The (11-20) surface plane of Ni2CuAl4 in R-3m (10.1 Å film) was studied in MACE-MPA-0 (machine-learned potential), where its γ_surf equals 1.43 J/m2.

The (110) surface plane of TaVW4 in P4/mmm (8.9 Å film) was studied in HSE12+SOC (remark: doubtful: it includes the strain energy of another functional's geometry), where its γ_surf equals 3.55 J/m2.

The (100) surface plane of Sr2Sb in I4/mmm (7.4 Å film) was studied in r2SCAN meta-GGA, where its γ_surf equals 0.55 J/m2.

The (010) surface of Cd4SSe3 in C2/m (7.9 Å film) was studied in DFT-LDA (remark: doubtful: it includes the strain energy of another functional's geometry), where its γ_surf equals 0.71 J/m2.

The (100) surface of Ga2AlSb3 in Cmc21 (19.4 Å film) was studied in DFT (PBEsol), where its γ_surf equals 0.49 J/m2.

The (101) surface of TaNb2W3 in P4/mmm (12.2 Å film) was studied in vdW-DF-cx (remark: doubtful: it includes the strain energy of another functional's geometry), where its γ_surf equals 3.69 J/m2.

Within HSE06 hybrid DFT, the (100) surface plane of MgPt2Al in I4/mmm (10.2 Å film) (remark: doubtful: it includes the strain energy of another functional's geometry) is found to have a γ_surf of 1.53 J/m2.

The (100) surface plane of Ba2CdB2O6 in C2/m (4.2 Å film) was studied in vdW-DF-cx (remark: doubtful: it includes the strain energy of another functional's geometry), where its γ_surf equals 0.91 J/m2.